Q: What does r²SCAN give for Eu$_{6}$NpO$_{12}$ (R$\bar{3}$, no. 148)?
A: The mean Bader basin volume (Eu) is 15.4 Å³, the mean Bader basin volume (Np) is 14.3 Å³ and the mean Bader basin volume (O) is 14.5 Å³.

Task: estimate the r²SCAN+rVV10 result for CsAuS$_{2}$ (P4/mbm, no. 127).
Answer: mean Bader basin volume (Cs) 33.3 Å³, mean Bader basin volume (Au) 24.0 Å³ and mean Bader basin volume (S) 28.3 Å³

Task: estimate the r²SCAN+rVV10 result for BaCoZnP (P4/nmm, no. 129).
Answer: mean Bader basin volume (Ba) 27.8 Å³, mean Bader basin volume (Co) 11.6 Å³, mean Bader basin volume (Zn) 25.8 Å³ and mean Bader basin volume (P) 20.6 Å³

Q: What does r²SCAN give for DyWB4 (Pbam)?
A: The mean Bader basin volume (Dy) is 13.7 Å³, the mean Bader basin volume (W) is 13.7 Å³ and the mean Bader basin volume (B) is 9.0 Å³.